- InSiTe3 (space group R-3): PET-OMAD-S+D3(BJ) (machine-learned potential) volume per atom 27.9 Å^3/atom
- TiNbWAl (space group P4mm), at 7.5 GPa: vdW-DF3-opt2 volume per atom 15.6 Å^3/atom
- CrAl (space group Cmcm): PET-OMat-S (machine-learned potential) volume per atom 13.6 Å^3/atom
- Mo6RuNi (space group Pm-3): r2SCAN meta-GGA volume per atom 14.8 Å^3/atom
- Ga5N3As2 (space group R3m), at 5 GPa: HSE06 hybrid DFT volume per atom 14.9 Å^3/atom
- HfAuSn (space group F-43m): vdW-DF3-opt1 volume per atom 22.3 Å^3/atom
- Rb2PbSe2O8 (space group R-3m): MACE-MPA-0 (machine-learned potential) volume per atom 17.6 Å^3/atom
- Zr3C2Si (space group P63/mmc): GGA-PBEsol volume per atom 14.8 Å^3/atom
- Mg2SeTe (space group P3m1), under biaxial strain of -1% in the (0001) plane: DFT-LDA volume per atom 28.3 Å^3/atom
- SnSi3 (space group Cmcm): GFN1-xTB (tight binding) volume per atom 24.2 Å^3/atom
- K2HgSiSe4 (space group I-42m), uniaxial [001] strain of -2.4%: GGA-PBEsol volume per atom 26.2 Å^3/atom
- Ti2RuSi2 (space group Immm): r2SCAN meta-GGA volume per atom 14.7 Å^3/atom
- Hf3ZrV2N6 (space group P-6m2): MACE-MPA-0 (machine-learned potential) volume per atom 10.8 Å^3/atom
- Cu2ZnSnSe3S (space group Cm): HSE03 volume per atom 22.7 Å^3/atom
- GaAl2As3 (space group I-4m2), under biaxial strain of -1.2% in the (110) plane: GFN1-xTB (tight binding) volume per atom 22.2 Å^3/atom
- Lu2N (space group R-3m): HSEsol volume per atom 18.3 Å^3/atom
- LuAuSSe (space group R-3m): r2SCAN meta-GGA volume per atom 22.5 Å^3/atom
- CdHgZn2Te4 (space group P3m1): Stillinger-Weber (force field) volume per atom 31.0 Å^3/atom
- Sn2GeSi (space group C2): rev-vdW-DF2 volume per atom 28.3 Å^3/atom
- ScBiSb2Se2Te4 (space group Pm), under biaxial strain of +1.5% in the (010) plane: r2SCAN+D3(BJ) volume per atom 31.6 Å^3/atom
- TiTaMnNi (space group F-43m): rMS-RPBEl volume per atom 13.7 Å^3/atom
- Cs2SnBrCl3I2 (space group Fmm2): GGA-PBEsol volume per atom 35.9 Å^3/atom
- CsTlCu2Br4 (space group I222): PET-OMAD-S (machine-learned potential) volume per atom 33.0 Å^3/atom
- NaCa2SbO (space group P4/mmm): r2SCAN+D3(BJ) volume per atom 20.8 Å^3/atom